Compound; Space group; System; Theory; Remark; Result
Ni5GaP; P4/mmm; -1% biaxial strain in the (100) plane; DFT (PBEsol); -; "density of states N(E) averaged over approximately E_F ± 0.2 eV 0.182 states/eV per atom; E_strain 2.491 meV atom⁻¹; mean in-plane stress σ_∥ (positive = tensile) -3.373 GPa"
V2GaC; P63/mmc, no. 194; (0001) in-plane biaxial strain of +1%; WC; -; density of states N(E) averaged over approximately E_F ± 0.2 eV 0.567 states/eV per atom
EuHgPb; P63mc, no. 186; -; DFT (PBEsol); doubtful; density of states N(E) averaged over approximately E_F ± 0.2 eV 0.872 states/eV per atom
Ti2MnIn; P4/mmm, no. 123; -; r2SCAN meta-GGA; -; "density of states N(E) averaged over approximately E_F ± 0.2 eV 0.417 states/eV per atom; mean magnitude of the group velocity on the Fermi surface 2.586 10⁵ m/s"
Ti3Co2Au3; P-62m, no. 189; under +1.12% shear between [11-20] and [0001]; DFT (PBEsol); -; "density of states N(E) averaged over approximately E_F ± 0.2 eV 0.760 states/eV per atom; E_strain 0.354 meV atom⁻¹; τ 0.701 GPa"
Ti6PdSe2; P-62m; -; HSE06 hybrid DFT; -; "density of states N(E) averaged over approximately E_F ± 0.2 eV 0.332 states/eV per atom; G_VRH 75.93 GPa; isotropic Young's modulus in the Voigt–Reuss–Hill (VRH) scheme 194.4 GPa; second-order elastic constant C11 253.6 GPa; second-order elastic constant C12 108.3 GPa; second-order elastic constant C13 95.69 GPa"
TaNbPtCo3; R3m, no. 160; -; DFT-LDA; -; density of states N(E) averaged over approximately E_F ± 0.2 eV 1.418 states/eV per atom
YTiF6; Fm-3m, no. 225; (110) in-plane biaxial strain of +0.5%; WC; -; "density of states N(E) averaged over approximately E_F ± 0.2 eV 0.884 states/eV per atom; spin polarization near the Fermi level 100 %; largest on-site spin moment 0.886 Bohr magnetons"
diiron silicide (Fe2Si); P-3m1, no. 164; (0001) in-plane biaxial strain of -0.5%; DFT (PBEsol); -; "density of states N(E) averaged over approximately E_F ± 0.2 eV 0.583 states/eV per atom; spin polarization near the Fermi level 53.28 %; largest on-site spin moment 2.513 Bohr magnetons; magneto-crystalline anisotropy energy per atom (positive values indicate an easy axis) -0.038 meV atom⁻¹; volumetric magnetocrystalline anisotropy K_mc (positive for easy axis, negative for easy plane) -0.582 MJ/m³; m_L (most magnetic element) 0.015 Bohr magnetons"
Ti3CoPt2Si3; P3m1, no. 156; (0001) in-plane biaxial strain of +1%; DFT (PBEsol); -; "density of states N(E) averaged over approximately E_F ± 0.2 eV 0.578 states/eV per atom; E_strain 1.924 meV atom⁻¹; mean in-plane stress σ_∥ (positive = tensile) 1.997 GPa"
Co3SiTe4; I-42m; -; DFT (PBEsol); -; density of states N(E) averaged over approximately E_F ± 0.2 eV 1.079 states/eV per atom
Sr2Rh4NiSb3; P-4m2, no. 115; -; DFT (PBEsol); -; "density of states N(E) averaged over approximately E_F ± 0.2 eV 0.817 states/eV per atom; spin polarization near the Fermi level -6.64 %; largest on-site spin moment 0.387 Bohr magnetons"